Calculated properties

r2SCAN+U shifted to the HSE06 gap run on LiNiInF6 (space group P42nm) finished: onset of direct absorption at 1 per μm = 6.37 eV, calculated onset above band gap = 0.74 eV, onset of direct absorption at 10 per μm = 7.43 eV, direct absorption at 589 nm = 0.00 per μm, efficiency of an ideal solar cell 0.5 μm thick by direct absorption = 0.0 %
r2SCAN+rVV10 shifted to the HSE06 gap run on triclinic C2H20CdN6O12S2 (space group P-1) finished: onset of direct absorption at 1 per μm = 6.83 eV, calculated onset above band gap = 0.62 eV, onset of direct absorption at 10 per μm = 7.28 eV, direct absorption at 589 nm = 0.00 per μm, efficiency of an ideal solar cell 0.5 μm thick by direct absorption = 0.0 %
r2SCAN shifted to the HSE06 gap run on trigonal CaLaO6Pu (space group P-31c) finished: onset of direct absorption at 1 per μm = 3.23 eV, calculated onset above band gap = 0.05 eV, onset of direct absorption at 10 per μm = 3.51 eV, direct absorption at 589 nm = 0.00 per μm, efficiency of an ideal solar cell 0.5 μm thick by direct absorption = 2.5 %
r2SCAN+rVV10 shifted to the HSE06 gap run on monoclinic C8H3BrO4Zn (space group P21/c) finished: onset of direct absorption at 1 per μm = 4.26 eV, calculated onset above band gap = 0.06 eV, onset of direct absorption at 10 per μm = 4.44 eV, direct absorption at 589 nm = 0.00 per μm, efficiency of an ideal solar cell 0.5 μm thick by direct absorption = 0.0 %
r2SCAN+U+rVV10 shifted to the HSE06 gap run on NaTlFe2Br8 (space group C2/m) finished: onset of direct absorption at 1 per μm = 2.89 eV, calculated onset above band gap = 0.10 eV, onset of direct absorption at 10 per μm = 2.98 eV, direct absorption at 589 nm = 0.00 per μm, efficiency of an ideal solar cell 0.5 μm thick by direct absorption = 5.8 %
r2SCAN shifted to the HSE06 gap run on K3SmNb2O8 (space group P-3m1) (remark: 4f levels left out) finished: onset of direct absorption at 1 per μm = 5.95 eV, calculated onset above band gap = 0.07 eV, onset of direct absorption at 10 per μm = 6.35 eV, direct absorption at 589 nm = 0.00 per μm, efficiency of an ideal solar cell 0.5 μm thick by direct absorption = 0.0 %
r2SCAN+rVV10 shifted to the HSE06 gap run on monoclinic C4H6O3 (space group P21/c) finished: onset of direct absorption at 1 per μm = 7.93 eV, calculated onset above band gap = 0.09 eV, onset of direct absorption at 10 per μm = 8.05 eV, direct absorption at 589 nm = 0.00 per μm, efficiency of an ideal solar cell 0.5 μm thick by direct absorption = 0.0 %
r2SCAN+U shifted to the HSE06 gap run on LiMnPO4 (space group Cmcm) finished: onset of direct absorption at 1 per μm = 5.98 eV, calculated onset above band gap = 0.58 eV, onset of direct absorption at 10 per μm = 7.50 eV, direct absorption at 589 nm = 0.00 per μm, efficiency of an ideal solar cell 0.5 μm thick by direct absorption = 0.0 %
r2SCAN+rVV10 shifted to the HSE06 gap run on C11H11ClFeSi (space group Cc) finished: onset of direct absorption at 1 per μm = 5.04 eV, calculated onset above band gap = 0.01 eV, onset of direct absorption at 10 per μm = 5.17 eV, direct absorption at 589 nm = 0.00 per μm, efficiency of an ideal solar cell 0.5 μm thick by direct absorption = 0.0 %
r2SCAN+rVV10 shifted to the HSE06 gap run on monoclinic Br2Ge (space group P21/c) finished: onset of direct absorption at 1 per μm = 3.67 eV, calculated onset above band gap = 0.21 eV, onset of direct absorption at 10 per μm = 3.99 eV, direct absorption at 589 nm = 0.00 per μm, efficiency of an ideal solar cell 0.5 μm thick by direct absorption = 0.7 %
r2SCAN shifted to the HSE06 gap run on orthorhombic In2O5Ti (space group Cmcm) finished: onset of direct absorption at 1 per μm = 4.58 eV, calculated onset above band gap = 0.41 eV, onset of direct absorption at 10 per μm = 4.80 eV, direct absorption at 589 nm = 0.00 per μm, efficiency of an ideal solar cell 0.5 μm thick by direct absorption = 0.0 %
r2SCAN shifted to the HSE06 gap run on trigonal O2SeTb2 (space group P-3m1) (remark: 4f levels left out) finished: onset of direct absorption at 1 per μm = 4.12 eV, calculated onset above band gap = 0.99 eV, onset of direct absorption at 10 per μm = 4.81 eV, direct absorption at 589 nm = 0.00 per μm, efficiency of an ideal solar cell 0.5 μm thick by direct absorption = 0.1 %